Calculated properties

PF3 on the (211) surface of rhodium was studied in detailed balance with unit sticking on r2SCAN+rVV10//rev-vdW-DF2 (remark: the same calculation in rev-vdW-DF2 missed its lab check on binding energies; the slab's lower magnetic state isn't used), where its lg(k_des/s⁻¹) at T = 200 °C equals -6.8, its lg(k_des/s⁻¹) at T = 300 °C equals -2.8 and its lg(k_des/s⁻¹) at T = 400 °C equals 0.0.